Calculated properties

a Si vacancy near the interface of SiO2 on 4H-SiC(1-100), 3.7 Å into the 4H-SiC from interface 1, at a site bonded to 4 C
functional: HSE06 hybrid DFT
remark: one site in one model; this method missed its lab check
E_opt(-1 → -2) above EV of 4H-SiC: 2.73 eV
relaxation energy after the vertical transition from charge -1 to -2: 0.45 eV
E_opt(-2 → -1) above EV of 4H-SiC: 1.89 eV
relaxation energy after the vertical transition from charge -2 to -1: 0.39 eV
configuration-coordinate difference ΔQ between the -1 and -2 charge states: 1.2 amu^½ Å